Compound  Space group  Case  Method  Atomic volume [Å3/atom]
HgGa₄As₄S  #160  biaxial ε∥ = -1.2%, (10-10) plane  r2SCAN  22.9